mTASK predicts that Sr6PbO8 (No. 225) has an electron effective mass of 0.67 m_e.
SG4 predicts that SrCaNCl (No. 164) has a static dielectric constant of 14.7.
HSEsol gives CaAgZnSi2 (I-4m2) (-1.5% biaxial strain in the (001) plane) a calculated band gap of 0.00 eV.
r2SCAN meta-GGA gives Y2FeZnC (P4/mmm) (+3.6% uniaxial strain along [110], other dimensions held) (remark: without LO-TO splitting) a highest zone-center phonon of 708 cm-1.
GW (G₀W₀@r²SCAN) predicts that stannite copper cadmium germanium selenide (under biaxial strain of -1.2% in the (001) plane) has a calculated band gap of 0.35 eV. When unstrained Cu2CdGeSe4 (stannite, I-42m) is measured, the band gap is 1.29 eV (300 K, indirect).
GAM predicts that TlPN2 (No. 227) has a shear modulus (Hill average) of 111.7 GPa, a Young's modulus (Hill average) of 277.3 GPa, an elastic constant C11 of 272.0 GPa, an elastic constant C12 of 131.5 GPa and an elastic constant C44 of 152.5 GPa.
r2SCAN meta-GGA predicts that Sn5SiC6 (No. 8) has a formation energy of 0.83 eV/atom.
optB88-vdW predicts that In3NAs2 (No. 156) (biaxially strained by +2% in the (10-10) plane, cell otherwise fixed) has a density of states within about 0.2 eV of the Fermi level of 0.142 states/eV per atom.
HSE06 hybrid DFT gives delafossite CuInO2 (R-3m) (+3.6% shear strain between [0001] and [1-100]) a calculated smallest direct gap of 2.645 eV, an energy relative to the unstrained cell of 1.059 meV/atom and a shear stress of 0.686 GPa.
MACE-MPA-0 (machine-learned potential) predicts that CuAgAl2O4 (No. 82) has a highest zone-centre vibration of the computed cell of 761.0 cm⁻¹.
HSE06 hybrid DFT predicts that CsCl-type RhIn (under biaxial strain of +0.8% in the (110) plane) has a lowest optical phonon at the zone centre (negative if imaginary) of 162.7 cm⁻¹.
DSH gives B1 zinc monoxide a calculated band gap of 3.37 eV. Experiment gives ZnO (hexagonal) a band gap of 3.2 eV (300 K, direct).
PET-OMAD-S (machine-learned potential) predicts that In2NbVO8 (P2) has a shear modulus (Hill average) of 53.33 GPa, a Young's modulus (Hill average) of 144.5 GPa, a highest zone-centre vibration of the computed cell of 790.8 cm⁻¹, a Poisson's ratio (Hill average) of 0.354, a longitudinal speed of sound in a polycrystal of 6.269 km/s and a transverse speed of sound in a polycrystal of 2.977 km/s.
r²SCAN+D3(BJ) predicts that SiN (Pnnm) has a volume of 12.4 Å³/atom.
vdW-DF2 gives LaAgOSe (No. 129) (ε_[001] = -2%, uniaxial) (remark: doubtful: the cell isn't fully relaxed) a calculated band gap of 1.08 eV.
HSE06 hybrid DFT gives Zr3Co (No. 63) (+0.75% [010]/[001] shear strain) a density of states within about 0.2 eV of the Fermi level of 0.876 states/eV per atom, an energy relative to the unstrained cell of 0.196 meV/atom and a shear stress of 0.414 GPa.